Relaxed structures from a DFT study of N on O's site near the interface of Al2O3 on GaN(0001)

They can include metastable forms and reference structures, such as a clean host or a free molecule. Learned potentials proposed many of the starting structures, and made any amorphous part.

A periodic cell (Al52Ga75H4N76O78, charge +3), relaxed in r2SCAN:
285
Lattice="11.4785 0 0 -0.4415 11.47 0 -0.3313 -0.3754 23.6772" pbc="T T T"
N 0.793 10.08 0.044
N 8.733 2.456 0.12
N 2.524 3.998 0.058
N 10.946 4.781 0.12
N 7.856 5.492 0.054
N 6.535 0.166 0.234
N 0.331 1.683 0.188
N 4.748 6.257 0.179
N 6.961 8.548 0.159
N 3.901 9.356 0.185
N 1.681 7.056 0.251
N 10.037 7.828 0.304
N 9.15 10.89 0.286
Ga 5.15 1.476 0.663
Ga 2.155 2.192 0.681
Ga 7.345 3.735 0.671
Ga 4.3 4.462 0.737
Ga 2.541 10.62 0.733
Ga 8.294 0.729 0.845
Ga 10.472 3.006 0.76
Ga 1.221 5.235 0.78
Ga 9.572 6.001 0.798
Ga 6.55 6.748 0.77
Ga 3.476 7.569 0.81
Ga 0.338 8.352 0.826
Ga 5.661 9.823 0.816
Ga 10.963 11.332 0.788
Ga 8.679 9.086 0.881
N 5.187 1.433 2.666
N 2.114 2.194 2.664
N 10.505 2.966 2.72
N 7.398 3.723 2.682
N 4.308 4.48 2.709
N 1.231 5.254 2.734
N 6.535 6.78 2.738
N 2.544 10.613 2.707
N 10.957 11.367 2.739
N 8.289 0.686 2.779
N 9.616 6.008 2.757
N 3.44 7.554 2.754
N 0.358 8.321 2.769
N 8.726 9.086 2.812
N 5.652 9.847 2.761
Ga 3.434 0.926 3.334
Ga 5.644 3.204 3.327
Ga 6.512 0.176 3.363
Ga 0.359 1.689 3.352
Ga 8.733 2.476 3.368
Ga 2.551 3.963 3.351
Ga 10.949 4.74 3.381
Ga 7.849 5.49 3.36
Ga 4.768 6.261 3.351
Ga 1.677 7.031 3.386
Ga 10.065 7.795 3.386
Ga 6.963 8.561 3.402
Ga 3.874 9.347 3.366
Ga 0.8 10.102 3.395
Ga 9.185 10.878 3.394
N 6.523 0.172 5.316
N 3.427 0.927 5.297
N 0.351 1.685 5.313
N 8.745 2.461 5.326
N 5.649 3.215 5.291
N 2.544 3.973 5.312
N 10.947 4.741 5.338
N 7.856 5.507 5.316
N 4.766 6.279 5.307
N 1.669 7.032 5.337
N 10.067 7.799 5.341
N 3.873 9.346 5.32
N 0.788 10.097 5.341
N 9.189 10.872 5.346
N 6.974 8.579 5.35
Ga 5.187 1.44 5.943
Ga 4.316 4.492 5.925
Ga 3.435 7.558 5.948
Ga -0.085 -0.089 5.989
Ga 8.29 0.675 5.962
Ga 2.105 2.194 5.971
Ga 10.512 2.957 5.978
Ga 7.409 3.73 5.954
Ga 1.228 5.252 5.986
Ga 9.617 6.018 5.969
Ga 6.533 6.787 5.952
Ga 0.35 8.315 5.985
Ga 8.751 9.085 5.976
Ga 5.637 9.863 5.958
Ga 2.547 10.621 5.969
N -0.068 -0.106 7.941
N 8.301 0.658 7.913
N 5.184 1.437 7.888
N 2.104 2.189 7.929
N 10.526 2.941 7.935
N 7.423 3.729 7.903
N 4.323 4.499 7.866
N 9.618 6.013 7.922
N 6.552 6.802 7.895
N 3.438 7.56 7.892
N 0.358 8.302 7.936
N 8.775 9.079 7.931
N 5.643 9.87 7.905
N 2.541 10.615 7.915
N 1.225 5.247 7.951
Ga 8.749 2.439 8.546
Ga 5.645 3.218 8.507
Ga 2.581 3.966 8.545
Ga 4.78 6.285 8.493
Ga 6.989 8.601 8.525
Ga 3.874 9.347 8.539
Ga 6.522 0.19 8.559
Ga 3.433 0.916 8.58
Ga 0.357 1.657 8.629
Ga 10.919 4.733 8.586
Ga 7.855 5.515 8.568
Ga 1.691 7.039 8.577
Ga 10.086 7.777 8.592
Ga 0.798 10.074 8.613
Ga 9.205 10.87 8.584
N 5.637 3.239 10.427
N 4.794 6.309 10.41
N 6.494 0.245 10.501
N 3.406 0.912 10.525
N 8.751 2.441 10.479
N 2.608 3.969 10.499
N 7.822 5.526 10.527
N 1.711 7.02 10.542
N 10.076 7.749 10.549
N 6.99 8.66 10.452
N 3.861 9.364 10.469
N 9.225 10.881 10.526
N 0.349 1.628 10.61
N 10.885 4.734 10.551
N 0.802 10.021 10.566
Ga 1.231 5.214 11.018
Ga 7.396 3.709 11.055
Ga 4.382 4.546 11.075
Ga 6.515 6.862 11.095
Ga 3.495 7.579 11.092
Ga 8.77 9.113 11.113
Ga 5.629 9.923 11.08
Ga 8.282 0.667 11.183
Ga 5.142 1.513 11.178
Ga 2.126 2.202 11.189
Ga 10.482 2.922 11.158
Ga 2.543 10.601 11.206
Ga 9.549 6.009 11.284
Ga 0.371 8.249 11.284
Ga -0.508 11.279 11.313
H 8.321 0.577 12.718
O 1.099 5.005 12.841
O 4.757 1.933 12.949
O 7.323 3.338 12.863
O 4.812 4.771 12.902
O 6.598 7.379 12.851
O 3.902 7.51 12.883
O 9.038 8.989 12.933
O 5.318 10.023 12.879
O 1.84 2.416 13.012
O 10.406 2.989 13.084
O 9.102 6.156 13.137
O -0.27 10.76 13.112
O 2.542 10.792 13.07
N 0.198 7.904 13.192
Al 8.146 7.677 13.707
Al 5.618 3.293 13.751
Al 0.53 3.556 13.796
Al 5.297 8.417 13.825
Al 8.733 2.905 13.9
Al 4.081 6.063 13.902
Al 0.881 6.33 13.989
Al 4.138 10.94 13.966
Al 10.512 9.239 14.093
Al 1.153 11.104 14.315
Al 2.901 2.351 14.459
O 8.68 1.325 14.742
O 2.489 6.14 14.745
O -0.249 5.204 14.868
O 6.953 8.644 14.862
O 5.576 0.485 15.011
O 4.143 3.569 14.976
Al 9.372 5.742 14.95
O 4.257 9.451 14.976
O 3.116 0.679 15.147
O 5.087 6.871 15.072
O 9.577 7.638 15.116
O 6.681 2.977 15.213
O 8.968 4.04 15.173
O 0.696 9.53 15.188
O 9.436 10.272 15.239
O 0.476 0.701 15.277
O 1.412 3.07 15.314
Al 10.175 0.528 15.403
Al 7.056 1.182 15.601
O 7.539 5.966 15.676
Al 7.947 9.662 15.953
Al 6.497 7.337 16.145
Al 7.451 4.239 16.278
Al 4.54 0.848 16.504
Al 2.515 6.521 16.469
O 7.269 11.12 16.578
Al 0.676 2.031 16.663
Al 4.32 3.95 16.709
Al -0.082 5.181 16.669
O 0.778 6.72 16.737
Al 4.106 9.199 16.671
O 10.348 1.599 16.796
O 2.671 8.221 16.828
Al 0.951 8.864 16.86
O 9.776 5.848 16.965
Al 9.557 7.624 17.049
O 7.93 8.305 17.109
O 6.167 1.471 17.214
O 3.802 2.352 17.261
O 5.897 4.526 17.34
O 3.184 5.193 17.405
O 5.335 8.071 17.365
O 10.723 8.901 17.42
O 0.193 3.681 17.513
O 4.007 10.778 17.481
O 8.497 3.852 17.764
Al 9.489 2.459 18.038
Al 7.128 0.372 18.094
O 1.539 1.418 18.15
O 1.523 9.787 18.433
Al 9.05 5.369 18.71
O 8.49 1.176 18.768
Al 3.265 2.293 18.947
O 9.661 7.208 19.012
Al 5.065 7.679 19.072
Al 10.288 9.347 19.095
Al 1.552 -0.059 19.167
Al 5.873 4.631 19.163
O 5.917 10.792 19.272
O -0.622 11.056 19.269
Al 0.319 3.49 19.377
O 2.156 3.669 19.422
Al 2.911 5.327 19.376
O 4.632 6.006 19.407
O 1.629 6.637 19.413
O 8.7 10.133 19.396
Al 4.108 10.648 19.383
O 10.554 2.231 19.459
O 10.687 4.963 19.473
O 3.74 8.812 19.453
O 3.393 0.58 19.607
Al 1.927 8.441 19.646
Al 9.877 0.522 19.689
O 4.811 3.254 19.654
O 7.509 5.2 19.703
Al -0.233 6.678 19.843
O 6.494 8.089 19.948
Al 7.125 9.677 19.869
O 0.085 8.509 20.086
O 1.578 -0.31 21.126
O 0.514 3.611 21.315
O 3.023 5.165 21.31
O 3.981 10.616 21.343
O 9.338 0.646 21.423
O 6.716 2.061 21.366
Al 5.224 2.93 21.51
O 5.788 4.756 21.55
O 2.023 8.619 21.475
O 3.412 2.277 21.561
O 8.94 3.854 21.585
Al 7.582 5.126 21.626
O 10.773 6.322 21.579
O 7.239 9.753 21.646
Al 3.158 0.446 21.657
O 8.009 6.909 21.74
Al 2.229 3.639 21.815
O 4.828 7.631 21.756
O 10.026 9.262 21.774
Al 0.467 9.577 21.761
Al 8.338 2.131 21.899
Al 10.591 4.516 21.899
Al 6.624 8.065 21.881
Al 4.47 5.89 21.983
Al 3.654 8.989 21.992
Al 9.613 7.528 22.149
Al 8.762 10.481 22.133
H -0.027 1.289 22.843
H 6.234 -0.235 22.888
H 1.35 6.713 22.907
N 3.086 0.502 23.651
N 5.259 2.855 23.665

A periodic cell (Al52Ga75H4N76O78, charge +2, net moment 1 μB), relaxed in r2SCAN:
285
Lattice="11.4785 0 0 -0.4415 11.47 0 -0.3313 -0.3754 23.6772" pbc="T T T"
N 7.856 5.498 0.045
N 8.735 2.459 0.117
N 2.52 4.004 0.069
N 0.792 10.087 0.053
N 6.532 0.174 0.234
N 0.328 1.69 0.199
N 10.947 4.785 0.16
N 4.748 6.264 0.179
N 6.959 8.559 0.161
N 3.9 9.361 0.206
N 1.679 7.061 0.263
N 10.041 7.833 0.307
N 9.152 10.894 0.293
Ga 5.15 1.483 0.67
Ga 2.152 2.197 0.699
Ga 7.347 3.738 0.679
Ga 4.305 4.465 0.748
Ga 10.466 3.004 0.786
Ga 1.228 5.241 0.81
Ga 9.566 6.009 0.821
Ga 6.552 6.755 0.781
Ga 3.477 7.569 0.83
Ga 0.339 8.356 0.846
Ga 5.665 9.832 0.833
Ga 2.541 10.627 0.757
Ga 10.963 11.34 0.807
Ga 8.291 0.734 0.853
Ga 8.679 9.09 0.894
N 5.175 1.453 2.663
N 2.103 2.213 2.673
N 10.49 2.98 2.734
N 7.385 3.739 2.679
N 4.298 4.496 2.714
N 6.522 6.795 2.74
N 2.532 10.63 2.721
N 8.276 0.703 2.781
N 1.222 5.271 2.753
N 9.601 6.024 2.769
N 3.429 7.567 2.767
N 0.346 8.336 2.783
N 8.714 9.099 2.818
N 5.641 9.864 2.768
N 10.945 11.384 2.751
Ga 3.423 0.95 3.336
Ga 5.629 3.225 3.332
Ga 6.496 0.196 3.363
Ga 0.346 1.71 3.355
Ga 8.712 2.495 3.371
Ga 2.543 3.984 3.36
Ga 10.934 4.759 3.385
Ga 7.827 5.506 3.365
Ga 4.755 6.276 3.359
Ga 1.665 7.05 3.398
Ga 10.048 7.813 3.395
Ga 6.944 8.577 3.405
Ga 3.863 9.364 3.368
Ga 0.786 10.12 3.402
Ga 9.165 10.897 3.392
N 6.501 0.197 5.316
N 3.412 0.956 5.301
N 0.334 1.715 5.318
N 8.722 2.487 5.333
N 5.629 3.242 5.3
N 2.53 3.998 5.325
N 10.931 4.764 5.345
N 7.833 5.529 5.322
N 4.748 6.297 5.32
N 3.858 9.367 5.324
N 9.161 10.898 5.345
N 1.651 7.052 5.357
N 10.048 7.821 5.356
N 6.947 8.6 5.353
N 0.77 10.118 5.356
Ga 5.176 1.465 5.939
Ga 4.301 4.511 5.934
Ga 3.427 7.578 5.938
Ga 2.542 10.647 5.945
Ga 11.367 -0.061 5.958
Ga 8.265 0.701 5.955
Ga 2.092 2.219 5.964
Ga 10.489 2.982 5.968
Ga 7.388 3.752 5.955
Ga 1.213 5.265 5.981
Ga 9.594 6.03 5.956
Ga 6.516 6.808 5.95
Ga 0.332 8.331 5.977
Ga 8.722 9.109 5.956
Ga 5.622 9.889 5.954
N -0.111 -0.058 7.92
N 8.262 0.695 7.918
N 5.164 1.476 7.892
N 2.081 2.224 7.938
N 10.492 2.985 7.937
N 7.392 3.761 7.915
N 4.292 4.529 7.894
N 9.588 6.029 7.92
N 6.524 6.833 7.904
N 3.419 7.589 7.899
N 8.732 9.114 7.918
N 5.614 9.91 7.911
N 2.535 10.655 7.9
N 1.202 5.266 7.973
N 0.333 8.329 7.97
Ga 3.419 0.959 8.55
Ga 8.716 2.474 8.537
Ga 5.617 3.251 8.508
Ga 4.758 6.318 8.494
Ga 1.687 7.049 8.527
Ga 10.012 7.801 8.521
Ga 6.944 8.637 8.511
Ga 3.852 9.379 8.522
Ga 0.781 10.153 8.506
Ga 9.159 10.907 8.543
Ga 6.485 0.23 8.565
Ga 0.321 1.708 8.584
Ga 2.556 3.993 8.56
Ga 10.889 4.768 8.584
Ga 7.82 5.546 8.559
N 5.611 3.274 10.448
N 4.761 6.348 10.424
N 6.445 0.293 10.535
N 3.391 0.953 10.511
N 8.723 2.477 10.484
N 7.798 5.561 10.534
N 10.027 7.778 10.524
N 6.952 8.693 10.453
N 3.835 9.386 10.467
N 0.787 10.119 10.493
N 9.176 10.913 10.497
N 0.309 1.679 10.583
N 2.574 3.992 10.563
N 10.867 4.773 10.58
N 1.686 7.045 10.588
Ga 0.325 8.327 10.812
Ga 7.377 3.742 11.043
Ga 2.086 2.2 11.148
Ga 10.449 2.958 11.145
Ga 4.372 4.586 11.076
Ga 1.197 5.234 11.062
Ga 6.494 6.894 11.091
Ga 3.491 7.616 11.116
Ga 8.724 9.146 11.054
Ga 5.602 9.958 11.077
Ga 2.546 10.637 11.142
Ga -0.12 -0.134 11.192
Ga 8.247 0.703 11.183
Ga 5.095 1.57 11.193
Ga 9.518 6.027 11.284
H 8.322 0.613 12.715
O 7.313 3.357 12.868
O 4.863 4.842 12.898
O 1.109 5.011 12.919
O 6.601 7.417 12.857
O 3.872 7.527 12.921
O 9.06 9.011 12.895
O 5.275 10.036 12.886
O 4.606 2.133 12.995
O -0.262 10.883 13.045
O 2.528 10.888 13.01
O 1.772 2.08 13.055
O 10.399 2.994 13.103
O 9.104 6.167 13.149
Al 8.161 7.697 13.697
Al 5.662 3.397 13.767
Al 5.297 8.443 13.831
Al 1.605 0.287 13.912
Al 8.716 2.92 13.906
Al 0.468 3.571 13.872
Al 4.128 6.08 13.928
N 0.376 8.084 14.002
Al 10.428 9.483 13.961
Al 4.091 10.931 13.983
Al 0.958 6.251 14.2
Al 3.096 2.451 14.344
O 8.686 1.35 14.763
O 2.578 6.056 14.828
O -0.248 5.143 14.941
O 6.957 8.68 14.862
O 5.576 0.502 14.976
O 4.214 3.707 15.016
Al 9.328 5.753 14.969
O 0.566 9.001 15.042
O 4.226 9.462 14.993
O 3.152 0.786 15.074
O 5.109 6.919 15.085
O 9.474 7.617 15.133
O 0.485 0.699 15.248
O 6.69 2.987 15.229
O 8.952 4.052 15.182
O 9.446 10.323 15.226
O 1.51 3.085 15.254
Al 10.181 0.583 15.42
Al 7.053 1.188 15.593
O 7.508 5.954 15.746
Al 7.953 9.68 15.948
Al 6.502 7.366 16.162
Al 7.452 4.231 16.331
Al 4.539 0.86 16.494
Al 2.598 6.467 16.533
Al 0.762 2.036 16.639
O 7.283 11.137 16.565
Al 4.103 9.204 16.691
O 10.406 1.635 16.791
Al 4.372 3.944 16.771
Al -0.105 5.162 16.753
O 0.828 6.675 16.75
O 2.693 8.182 16.807
Al 0.946 8.637 16.941
O 9.77 5.864 16.972
Al 9.508 7.626 17.055
O 7.91 8.349 17.126
O 6.173 1.464 17.205
O 3.819 2.35 17.272
O 5.935 4.499 17.42
O 5.331 8.076 17.382
O 10.721 8.875 17.396
O 0.277 3.654 17.503
O 3.229 5.161 17.478
O 4.002 10.791 17.473
O 8.543 3.848 17.779
Al 9.529 2.453 18.048
Al 7.146 0.378 18.092
O 1.576 1.365 18.105
O 1.514 9.714 18.408
O 8.527 1.166 18.744
Al 9.055 5.374 18.731
Al 3.299 2.283 18.977
O 9.66 7.227 19.014
Al 1.572 -0.097 19.137
Al 5.074 7.684 19.098
Al 10.291 9.32 19.103
O -0.607 11.031 19.241
Al 5.889 4.633 19.257
O 5.932 10.795 19.263
Al 0.344 3.495 19.394
O 2.167 3.644 19.432
O 10.742 4.991 19.369
Al 2.937 5.302 19.424
O 4.645 6.016 19.436
O 1.654 6.631 19.416
O 3.744 8.822 19.437
O 8.71 10.129 19.372
Al 4.127 10.65 19.403
O 10.593 2.222 19.46
O 3.401 0.559 19.598
Al 9.902 0.506 19.69
O 4.806 3.249 19.677
O 7.543 5.204 19.726
Al 1.946 8.43 19.685
Al -0.222 6.673 19.855
Al 7.141 9.681 19.875
O 6.51 8.096 19.951
O 0.099 8.488 20.088
O 1.587 -0.332 21.105
O 6.74 2.077 21.335
O 0.516 3.647 21.313
O 3.038 5.151 21.321
O 3.985 10.61 21.347
O 9.353 0.64 21.412
O 5.802 4.764 21.517
O 2.034 8.615 21.493
O 3.4 2.262 21.553
Al 5.238 2.916 21.566
O 8.968 3.855 21.585
O 10.751 6.296 21.564
O 7.254 9.764 21.643
Al 3.151 0.437 21.683
Al 7.602 5.132 21.674
O 8.014 6.922 21.741
O 4.831 7.642 21.747
Al 2.231 3.633 21.849
O 10.033 9.263 21.759
Al 0.473 9.579 21.792
Al 8.349 2.132 21.91
Al 6.632 8.078 21.904
Al 10.599 4.508 21.976
Al 4.481 5.896 22
Al 3.661 8.993 22.035
Al 9.617 7.528 22.163
Al 8.774 10.485 22.153
H 6.237 -0.234 22.89
H -0.035 1.294 22.855
H 1.353 6.714 22.92
N 5.256 2.863 23.645
N 3.08 0.505 23.654

A periodic cell (Al52Ga75H4N76O78, net moment 1 μB), relaxed in r2SCAN:
285
Lattice="11.4785 0 0 -0.4415 11.47 0 -0.3313 -0.3754 23.6772" pbc="T T T"
N 7.863 5.502 0.046
N 0.798 10.091 0.034
N 8.749 2.46 0.116
N 2.535 4.007 0.085
N 10.956 4.794 0.108
N 6.546 0.179 0.227
N 0.344 1.692 0.183
N 4.753 6.268 0.162
N 1.691 7.07 0.249
N 6.966 8.558 0.152
N 3.909 9.369 0.19
N 10.047 7.838 0.307
N 9.155 10.887 0.296
Ga 5.163 1.484 0.675
Ga 2.166 2.196 0.698
Ga 7.362 3.74 0.675
Ga 2.549 10.63 0.744
Ga 10.486 3.019 0.759
Ga 4.316 4.478 0.752
Ga 1.227 5.25 0.788
Ga 9.585 6.006 0.802
Ga 6.556 6.756 0.771
Ga 3.489 7.577 0.815
Ga 0.349 8.363 0.832
Ga 5.674 9.836 0.821
Ga 10.971 11.344 0.79
Ga 8.305 0.738 0.851
Ga 8.685 9.085 0.894
N 5.197 1.459 2.662
N 2.127 2.218 2.666
N 10.517 2.99 2.711
N 7.405 3.745 2.67
N 4.321 4.508 2.71
N 1.241 5.282 2.732
N 6.54 6.805 2.729
N 2.553 10.641 2.706
N 10.967 11.393 2.732
N 8.297 0.709 2.775
N 9.625 6.03 2.75
N 3.452 7.58 2.751
N 0.369 8.35 2.765
N 8.733 9.108 2.812
N 5.66 9.875 2.757
Ga 3.444 0.956 3.341
Ga 0.37 1.716 3.349
Ga 5.65 3.233 3.33
Ga 6.519 0.203 3.366
Ga 8.741 2.503 3.356
Ga 2.562 3.995 3.35
Ga 10.959 4.767 3.376
Ga 7.851 5.517 3.351
Ga 4.774 6.29 3.356
Ga 1.689 7.062 3.384
Ga 10.073 7.821 3.381
Ga 6.964 8.587 3.4
Ga 3.881 9.376 3.367
Ga 0.809 10.134 3.396
Ga 9.194 10.905 3.389
N 6.534 0.209 5.315
N 3.442 0.968 5.3
N 0.373 1.723 5.306
N 8.758 2.497 5.309
N 5.657 3.252 5.29
N 2.562 4.011 5.307
N 10.966 4.776 5.328
N 7.865 5.543 5.3
N 4.776 6.316 5.308
N 1.689 7.071 5.33
N 10.085 7.839 5.33
N 6.981 8.616 5.339
N 3.885 9.385 5.318
N 0.806 10.14 5.339
N 9.206 10.915 5.334
Ga 8.307 0.712 5.949
Ga 5.202 1.477 5.948
Ga 7.424 3.762 5.933
Ga 4.33 4.528 5.928
Ga 9.631 6.052 5.941
Ga 6.548 6.823 5.938
Ga 3.454 7.597 5.95
Ga 8.762 9.126 5.949
Ga -0.066 -0.049 5.982
Ga 2.126 2.237 5.972
Ga 10.527 2.987 5.955
Ga 1.252 5.29 5.971
Ga 0.373 8.353 5.969
Ga 5.651 9.896 5.956
Ga 2.569 10.662 5.97
N -0.047 -0.042 7.94
N 8.315 0.71 7.901
N 5.195 1.488 7.895
N 2.125 2.256 7.937
N 10.538 2.982 7.908
N 7.435 3.769 7.877
N 4.332 4.551 7.874
N 1.254 5.304 7.936
N 9.635 6.06 7.888
N 6.567 6.849 7.88
N 3.459 7.614 7.899
N 0.389 8.362 7.919
N 8.785 9.141 7.895
N 5.656 9.912 7.903
N 2.569 10.678 7.919
Ga 6.536 0.237 8.538
Ga 8.76 2.493 8.524
Ga 5.658 3.275 8.496
Ga 10.946 4.777 8.519
Ga 7.864 5.554 8.513
Ga 4.799 6.338 8.492
Ga 10.097 7.845 8.518
Ga 7.009 8.649 8.5
Ga 3.887 9.404 8.546
Ga 3.441 0.983 8.592
Ga 0.378 1.73 8.618
Ga 2.592 4.032 8.569
Ga 1.71 7.095 8.566
Ga 0.825 10.14 8.589
Ga 9.22 10.925 8.556
N 5.66 3.302 10.416
N 4.833 6.364 10.414
N 7.037 8.696 10.437
N 6.52 0.278 10.481
N 8.761 2.5 10.461
N 10.921 4.771 10.463
N 7.847 5.554 10.473
N 1.738 7.09 10.546
N 10.107 7.83 10.456
N 3.883 9.428 10.494
N 0.842 10.116 10.549
N 9.254 10.942 10.508
N 3.41 1.001 10.554
N 0.382 1.734 10.617
N 2.615 4.06 10.552
Ga 5.68 9.95 11.036
Ga 5.189 1.56 11.145
Ga 10.485 2.996 11.14
Ga 7.414 3.754 11.054
Ga 4.417 4.604 11.089
Ga 1.228 5.299 11.051
Ga 9.594 6.058 11.058
Ga 6.575 6.896 11.057
Ga 3.534 7.626 11.104
Ga 8.82 9.16 11.069
Ga -0.026 -0.084 11.232
Ga 8.307 0.718 11.15
Ga 0.384 8.335 11.182
Ga 2.575 10.684 11.219
Ga 2.147 2.303 11.255
H 8.336 0.685 12.683
O 0.747 5.19 12.835
O 6.828 7.311 12.834
O 4.903 1.916 12.908
O 7.333 3.447 12.889
O 4.785 4.766 12.932
O 4.037 7.51 12.87
O 9.174 9.067 12.925
O 5.491 9.944 12.867
O 9.456 6.236 12.966
O 1.818 2.638 13.116
O 10.348 3.02 13.083
N 0.099 8.11 13.097
O 2.643 10.888 13.127
O -0.172 11.017 13.062
Al -0.311 6.388 13.644
Al 5.585 3.301 13.749
Al 8.368 7.676 13.662
Al 0.419 3.709 13.833
Al 5.469 8.307 13.794
Al 8.694 2.864 13.883
Al 4.059 6.076 13.943
Al 4.281 10.779 13.889
Al 10.689 9.572 13.96
Al 1.656 -0.117 14.336
O 8.603 1.276 14.733
Al 2.724 2.576 14.66
O 2.582 5.961 14.799
O 10.979 5.1 14.892
O 7.105 8.574 14.85
O 4.368 9.347 14.948
O 5.447 0.427 15.02
O 5.245 6.841 14.995
O 4.126 3.572 15.053
O 9.594 7.345 15.123
O 0.361 0.908 15.18
O 6.58 2.897 15.229
O 0.751 9.828 15.219
O 9.499 10.257 15.221
O 2.924 0.914 15.29
O 8.852 3.864 15.292
Al 9.191 5.559 15.337
Al 10.107 0.541 15.388
O 1.232 3.295 15.481
Al 6.965 1.108 15.567
O 7.478 5.801 15.904
Al 8.027 9.614 15.966
Al 6.553 7.301 16.148
Al 7.324 4.046 16.422
Al 2.383 6.448 16.419
Al 4.433 0.857 16.5
O 7.247 11.048 16.544
Al -0.037 4.922 16.619
Al 4.073 9.117 16.625
Al 0.558 1.955 16.703
Al 4.269 3.972 16.779
O 2.552 8.208 16.759
Al 1.008 9.176 16.846
O 10.263 1.387 16.902
O 0.74 6.4 16.931
O 9.783 5.706 17.077
Al 9.692 7.521 17.098
O 8.05 8.237 17.091
O 6.122 1.395 17.199
O 5.339 8.024 17.341
O 3.781 2.368 17.352
O 10.808 8.867 17.4
O 3.933 10.727 17.419
O 5.849 4.422 17.463
O 3.189 5.227 17.479
O -0.099 3.486 17.618
O 8.442 3.746 17.869
Al 7.128 0.327 18.067
O 1.446 1.361 18.14
Al 9.535 2.416 18.099
O 1.557 9.853 18.473
O 8.458 1.132 18.798
Al 9.051 5.279 18.76
O 9.729 7.204 19.009
Al 3.339 2.324 19.061
Al 5.063 7.652 19.059
Al 10.276 9.278 19.097
Al 1.514 -0.035 19.221
O 5.879 10.745 19.223
Al 5.87 4.622 19.279
O 8.673 10.075 19.344
Al 4.061 10.622 19.326
O -0.646 10.987 19.315
O 2.119 3.65 19.392
Al 2.892 5.319 19.372
O 3.727 8.782 19.395
Al 0.29 3.406 19.46
O 4.631 5.997 19.464
O 1.646 6.631 19.492
O 3.385 0.583 19.597
O 10.524 2.144 19.58
O 10.671 4.908 19.585
Al 1.926 8.434 19.649
Al 9.836 0.444 19.704
O 4.819 3.237 19.741
O 7.521 5.21 19.742
Al -0.191 6.648 19.849
O 6.489 8.069 19.937
Al 7.099 9.663 19.863
O 0.107 8.503 20.087
O 1.569 -0.287 21.141
O 3.027 5.128 21.315
O 3.97 10.602 21.311
O 9.303 0.597 21.433
O 6.728 2.056 21.374
O 0.529 3.572 21.355
O 5.803 4.763 21.541
O 2.035 8.645 21.471
O 3.389 2.262 21.551
Al 5.244 2.918 21.598
O 8.945 3.848 21.596
O 10.799 6.338 21.593
O 7.227 9.748 21.631
Al 3.161 0.435 21.677
Al 7.599 5.13 21.681
O 8.025 6.92 21.737
O 4.824 7.641 21.748
O 10.018 9.258 21.755
Al 0.466 9.583 21.764
Al 8.35 2.117 21.906
Al 2.233 3.629 21.875
Al 10.599 4.522 21.886
Al 6.625 8.06 21.891
Al 4.467 5.893 21.972
Al 3.659 8.997 22.015
Al 9.628 7.529 22.162
Al 8.747 10.457 22.161
H -0.005 1.3 22.839
H 6.251 -0.22 22.883
H 1.356 6.725 22.906
N 3.099 0.509 23.651
N 5.261 2.867 23.655
